Q: What does r2SCAN give for Sn$_\text{In}$ in Mg$_{5}$In (No. 189) (sublattice concentration 1/6)?
A: The cell parameter a is 5.501 Å, the unit cell dimension c is 5.133 Å, the average nearest-neighbor distance at the 12-coordinate dopant site is 3.173 Å and the change in cell volume per atom is 0.243 %.

Q: What does PBEsol give for HfTiN (No. 31)?
A: The cell parameter a is 3.118 Å, the cell parameter along the b axis is 5.143 Å, the unit cell dimension c is 5.070 Å, the ρ is 9.818 g cm⁻³, the average nearest-neighbor distance is 2.123 Å and the closest atom–atom distance is 2.085 Å.

Q: What does r2SCAN give for Ir$_{2}$P (No. 225)?
A: The cell parameter a is 5.557 Å.
In experiments on it, a = 5.546 Å (cubic).

Q: What does r2SCAN give for Sn$_\text{Sb}$ (next to 2 Al and 2 Ga) in In$_{2}$GaAl$_{2}$Sb$_{5}$ (No. 44) (x_Sn = 10%)?
A: The cell parameter a is 4.451 Å, the cell parameter along the b axis is 22.38 Å, the unit cell dimension c is 6.334 Å, the average nearest-neighbor distance at the 4-coordinate dopant site is 2.660 Å and the change in cell volume per atom is 0.011 %.